At the r2SCAN level, 4H-SiC:S (P63mc, 1.56% of C sites, [S] = 7.6×10²⁰ cm⁻³) (periodic array of neutral dopants, site beside 4 Si (hexagonal), at the undoped r2SCAN lattice, lowest competing form, site symmetry 3m) (remark: not checked against measurements) shows an energy relative to the preferred form with site symmetry m of 0.19 eV, a mean S nearest-neighbour bond length of 2.204 Å, a length of the shortest bond to sulfur of 2.187 Å, a maximum nearest-neighbour distance of S of 2.210 Å and an off-centre displacement of sulfur of 0.02 Å.